Crystal & System & Method & Remark & Length of the newly formed C-Ga bond in the product [angstrom] \\
\hline
fluorinated beta-Ga2O3(010), 11.6 F/nm² & ligand transfer F* + Zn(CH3)2 → CH3* + ZnF(CH3), which hands CH3 to a top Ga atom (originally bonded to 3 F and 2 O), lateral cell area of 1.37 nm² & r²SCAN+rVV10 & the product has a lower form; the surface is metastable, as it has a lower form & 1.94 \\